Si4Ge3C [P-43m]
functional: PET-OMAD-S (machine-learned potential)
alloy formation enthalpy from the F-43m parent compounds SiC and SiGe: 223.2 meV per atom

Si₂GeC [P-4m2]
functional: GFN1-xTB (tight binding)
remark: doubtful: the cell and its end members may not have kept one structure
alloy formation enthalpy from the F-43m parent compounds SiC and SiGe: 196.3 meV per atom

Si4GeC3 [P-43m]
functional: MS2
alloy formation enthalpy from the F-43m parent compounds SiC and SiGe: 428.9 meV per atom